Computed values

compound & space group & system & functional & remark & result \\
\hline
gaseous SiH3(SH) & - & name: (sulfanyl)silane & ωB97X-D3(BJ) & - & zero-point energy 0.940 eV; lowest harmonic wavenumber 194 cm-1; highest harmonic wavenumber 2753 cm-1 \\
formation of cyclo[CCH2CH2CHCHCH2CHCH]* and H* from cyclo[CH2CH2CHCHCH2CHCHCH]* on the Rh(211) facet & - & - & RPBE//rev-vdW-DF2 & not checked against measurements & reaction energy (each species adsorbed separately) -0.19 eV \\
α-Al2O3 & R-3c & P on O's site, neutral, 1 unpaired electron, 1e20 defects/cm³ & r²SCAN + T-matrix and Boltzmann transport & this method missed its lab check; leaves out scattering by the defect's spin or reorientation & mean phonon-defect scattering rate from the mass change alone (2 THz) 0.022 ns⁻¹; mean phonon-defect scattering rate from the mass change alone (3 THz) 0.12 ns⁻¹; mean phonon-defect scattering rate from the mass change alone (4 THz) 0.41 ns⁻¹; mean phonon-defect scattering rate from the mass change alone (6 THz) 3.1 ns⁻¹; mean phonon-defect scattering rate from the mass change alone (8 THz) 11 ns⁻¹; mean phonon-defect scattering rate from the mass change alone (12 THz) 26 ns⁻¹ \\
tetragonal (P4mm) KNbO3(001) sandwiched between SrO-terminated SrRuO3(001) electrodes under short-circuit conditions & - & 17 cation planes thick, ending in NbO2, cubic perovskite SrRuO3 strained to fit the film, abrupt single-domain model, at the interface that the polarization points toward & r²SCAN+rVV10 & not checked against measurements & areal density of contacts from the film's Nb to the electrode's O 6.3 per nm²; shortest length of contacts from the film's Nb to the electrode's O 1.92 Å; mean length of contacts from the film's Nb to the electrode's O 1.92 Å; areal density of contacts from the film's O to the electrode's Sr 25.4 per nm²; shortest length of contacts from the film's O to the electrode's Sr 2.92 Å; mean length of contacts from the film's O to the electrode's Sr 2.92 Å \\